Calculated properties

Task: estimate the DFT-LDA result for lead- and tantalum-doped TiO2 anatase (1 Pb and 2 Ta in place of titanium in 8 formula units) (lowest arrangement found, stress-free, space group P2, the ideal anatase cell's axes a ≤ b) (remark: the same calculation in r2SCAN+rVV10 missed its lab check; functionals disagree on how polar it is; one mode may be slightly unstable).
Answer: relative contribution of the soft mode to the lattice dielectric constant along a 0.20 and relative contribution of the soft mode to the lattice dielectric constant along b 0.20

Q: What does GGA-PBEsol give for a rutile cell of 8 TiO2 formula units with substitution of 1 Er for Ti and 1 F for O (lowest arrangement found, stress-free, space group Cm, the ideal rutile cell's axes a ≤ b) (remark: the same calculation in r2SCAN+rVV10 missed its lab check; functionals disagree on how polar it is; undoped rutile TiO2 comes out much too soft)?
A: The relative contribution of the soft mode to the lattice dielectric constant along a is 0.66, the relative contribution of the soft mode to the lattice dielectric constant along b is 0.66 and the fraction of the c-axis ionic permittivity due to the soft mode is 0.23.

Task: estimate the DFT-LDA result for Ruddlesden-Popper Ba2ZrO4 ((001) film at 0% biaxial strain, space group P42/ncm, the ideal Ruddlesden-Popper cell's axes a ≤ b) (remark: the same calculation in r2SCAN+rVV10 missed its lab check; functionals give different space groups; r2SCAN+rVV10 missed a lab check of how strain shifts anatase's soft mode).
Answer: relative contribution of the soft mode to the lattice dielectric constant along a 0.57 and relative contribution of the soft mode to the lattice dielectric constant along b 0.57

Task: estimate the DFT-LDA result for Sr5Ti4O13 in the Ruddlesden-Popper structure ((001) film at 0% biaxial strain, space group Ccce, the ideal Ruddlesden-Popper cell's axes a ≤ b) (remark: the same calculation in r2SCAN+rVV10 missed its lab check; functionals disagree on whether it's polar; r2SCAN+rVV10 missed a lab check of how strain shifts anatase's soft mode).
Answer: relative contribution of the soft mode to the lattice dielectric constant along a 0.34, relative contribution of the soft mode to the lattice dielectric constant along b 0.34 and fraction of the c-axis ionic permittivity due to the soft mode 0.26

Q: What does GGA-PBEsol give for the perovskite modification of SrTiO3 ((111) film at 0% biaxial strain, space group Cc, pseudocubic axes a ≤ b ≤ c) (remark: the same calculation in r2SCAN+rVV10 missed its lab check; functionals disagree on whether it's polar; the cell is polar, so this may be a frozen ferroelectric's response; its symmetry isn't settled; r2SCAN+rVV10 missed a lab check of how strain shifts anatase's soft mode; omits the quantum motion that keeps real SrTiO3 non-polar)?
A: The relative contribution of the soft mode to the lattice dielectric constant along a is 0.32 and the relative contribution of the soft mode to the lattice dielectric constant along b is 0.32.